DFT results

tetragonal SiO₂ [I-4], neutral Si-site vacancy (VSi), in the oxygen-rich limit, using a cell of 36 atoms
functional: DFT-PBE
remark: doubtful: it includes the strain energy of another functional's geometry
formation energy: 4.83 eV

calcite-type AlBO₃, Si substituting for Al (SiAl), on 1 of 8 sublattice sites
functional: DFT-PBEsol
calculated widest gap near the Fermi level: 4.352 eV
calculated gap between filled and empty levels: 0.216 eV

hexagonal tantalum telluride TaTe₂ [P6₃/mmc], As substituting for Te (AsTe), on 1 of 16 sublattice sites
functional: DFT (LDA)
remark: doubtful: it includes the strain energy of another functional's geometry
substitution energy: 0.51 eV

tetragonal In₃P₂As [I-4m2]
functional: DFT-PBE
volume: 27.5 Å³/atom